DFT results

At the r²SCAN level, NiAsF (space group P2/m) shows a total magnetic moment per atom of 0.00 μB/atom.
At the r2SCAN+U+rVV10 level, TiGeO3 (space group R-3, #148) shows a volume per atom of 13.8 Å3/atom.
According to r²SCAN, Ra2Pb3O8 (space group C2/m, #12) has a calculated VBM–CBM gap of 1.34 eV.
At the r²SCAN level, Hf2Ir5Si3 (space group Cmc21, #36) shows a Hf 5d projected DOS at the Fermi level (states/eV per Hf atom) of 0.33, an Ir 5d projected DOS at the Fermi level (states/eV per Ir atom) of 0.38 and a Si 3p projected DOS at the Fermi level (states/eV per Si atom) of 0.10.
According to r2SCAN+rVV10, TaOSe (space group P21/c, #14) has a conduction-band effective mass of 0.46 m_e.
According to r²SCAN, TiTaV4 (space group F-43m, #216) has a D(E_F) of 1.81 per eV per atom.
According to r2SCAN+rVV10, CsK2TlI4 (space group P2/m, #10) has a V_zz at the Cs nucleus of 1.74 ×10²¹ V/m², an EFG asymmetry parameter η at the Cs site of 0.80, an abs(C_Q) for Cs of 0.144 MHz, a highest zero-field quadrupole resonance frequency of the Cs nuclei of 0.029 MHz, a V_zz at the Tl nucleus of -1.77 ×10²¹ V/m² and an EFG asymmetry parameter η at the Tl site of 0.61.
At the r²SCAN level, Ca3Pt2Zn (space group Pnma, #62) shows a resistivity–mean free path product along the worst axis of 33.7 ×10⁻¹⁶ Ω m².
At the r²SCAN level, TiMo2Ga2 (space group P4/mbm) shows a small-sphere absorption in water over the 400–700 nm range of 10 μm²/μm³ and a small-sphere absorption in water over the 700–1350 nm range of 4.0 μm²/μm³.
At the r²SCAN level, Ti4SnGeC2 (space group P-6m2, #187) shows a nearest-neighbour bond length d(Ti–C) of 2.13 angstrom, a nearest-neighbour bond length d(Ti–Ge) of 2.74 angstrom and a nearest-neighbour bond length d(Ti–Sn) of 2.95 angstrom.
According to r2SCAN+rVV10, KLuTe2 (space group R-3m, #166) has a calculated direct gap E_g,dir with spin-orbit coupling included of 2.29 eV.
According to r2SCAN+U, MgFe2PaO6 (space group R3, #146) has a net spin magnetisation including spin-orbit coupling of 1.00 μB per formula unit.
At the r²SCAN level, Y6Ge2PS3 (space group C2/m, #12) shows an ε″ (interband, 0.5 eV) of 2.0, an ε″ (interband, 0.75 eV) of 3.3, an ε″ (interband, 1 eV) of 6.1, an ε″ (interband, 1.25 eV) of 8.4, an ε″ (interband, 1.5 eV) of 9.8 and an ε″ (interband, 2 eV) of 8.7.
At the r²SCAN level, strontium selenate (SrSeO4) (space group Cmcm, #63) shows an incompressibility of 52 GPa.
According to r2SCAN+rVV10, HgIn2Te2 (space group P21/m, #11) has an average net Bader charge per Hg atom of -0.12 e, an average net Bader charge per In atom of 0.69 e and an average net Bader charge per Te atom of -0.63 e.
At the r²SCAN level, Rh2Ge (space group Pnma, #62) shows a real part of the relative permittivity at 633 nm of -3.8 and an imaginary part of the dielectric function at 633 nm of 24.
According to r²SCAN, Hf2B3 (space group Cmcm, #63) has an elastic stiffness constant C11 of 435 GPa, an elastic stiffness constant C12 of 127 GPa, an elastic stiffness constant C13 of 109 GPa, an elastic stiffness constant C22 of 463 GPa, an elastic stiffness constant C23 of 75.3 GPa and an elastic stiffness constant C33 of 562 GPa.
At the r²SCAN level, CaAuGa5 (space group P4/mmm) shows a width of the energy range where the principal components of Re ε differ in sign of 0.00 eV and an avg. Im ε_inter for λ from 800 to 2500 nm of 46.
According to r2SCAN+rVV10, La6As3TeS2 (space group C2/m, #12) has a reflectance (λ = 450 nm) of 27 %, a reflectance (λ = 550 nm) of 27 %, a reflectance (λ = 633 nm) of 18 % and a reflectance (λ = 650 nm) of 17 %.
According to r2SCAN+rVV10, KGe3AsP2 (space group Pmc21) has an electron effective mass m_e* along the c direction of 0.38 m_e, an electron effective mass along [100] of 0.49 m_e and an electron effective mass along b of 0.72 m_e.
At the r²SCAN level, La3Ag4Au4 (space group Immm, #71) shows a La 5d projected DOS at the Fermi level (states/eV per La atom) of 0.95, a La 4f projected DOS at the Fermi level (states/eV per La atom) of 0.12, an Ag 4d projected DOS at the Fermi level (states/eV per Ag atom) of 0.039 and an Au 5d projected DOS at the Fermi level (states/eV per Au atom) of 0.054.
At the r²SCAN level, MgZn (space group Cmmm, #65) shows a V_zz at the Mg nucleus of -0.10 ×10²¹ V/m², an EFG asymmetry parameter η at the Mg site of 0.82, an abs(C_Q) for Mg of 0.499 MHz, a highest zero-field quadrupole resonance frequency of the Mg nuclei of 0.136 MHz, a V_zz at the Zn nucleus of -2.20 ×10²¹ V/m² and an EFG asymmetry parameter η at the Zn site of 0.30.
According to r²SCAN, B20 RuGe (space group P213, #198) has a K/μ of 2.08, a longitudinal wave speed c_L of 5.51 km/s, a shear-wave speed c_s of 2.98 km/s, an average sound velocity of 3.33 km/s, a Debye temperature θ_D of 408 K and a κ_min of 1.1 W/(m·K).
According to r2SCAN+rVV10, stannic selenide (SnSe2) (space group Fd-3m, #227) has a 5s-projected electron count per Sn site in the occupied bands of 1.3, an occupied Sn 5s band centre relative to the VBM of -7.42 eV, a 5p-projected electron count per Sn site in the occupied bands of 2.1, a 4p-projected electron count per Se site in the occupied bands of 4.4 and an occupied Se 4p band centre relative to the VBM of -1.97 eV.
At the r2SCAN+rVV10 shifted to the HSE06 gap level, Ba2Zn2As3 (space group C2/m, #12) shows a refractive index at 589 nm at 54° to the c axis of 3.68, a refractive index n along [010] at λ = 589 nm of 3.80 and a refractive index at 589 nm for light polarized at 17° to a of 4.02.
According to r2SCAN+U, LiTlPuCl6 (space group P-31c, #163) has a nearest-neighbour bond length d(Li–Cl) of 2.59 angstrom, a nearest-neighbour bond length d(Pu–Cl) of 2.61 angstrom and a nearest-neighbour bond length d(Tl–Cl) of 3.19 angstrom.
At the r2SCAN+rVV10 level, C4H8ErNO8 (space group P21, #4) (remark: 4f levels left out) shows an energy above hull (E_hull) of 111 meV per atom and a mass per unit volume of 2.96 g/cm3.
At the r2SCAN+U level, double perovskite Pr2CoTiO6 shows an abs(C_Q) for Ti of 4.60 MHz and a highest zero-field quadrupole resonance frequency of the Ti nuclei of 0.915 MHz.
According to r²SCAN, CaNiSi3 (space group Cmmm, #65) has an incompressibility of 104 GPa.
According to HSE, Np2H2TeS (space group P-3m1, #164) has a calculated min. direct gap of 1.41 eV.
At the r2SCAN+rVV10 level, C7H7N3 (space group Pca21) shows an energy above hull (E_hull) of 174 meV per atom, a cohesive energy of the solid of 5.01 eV/atom and a mass per unit volume of 1.39 g/cm3.
According to r²SCAN, Y12Cu6Sn (space group Im-3) has a formation energy of -0.26 eV/atom.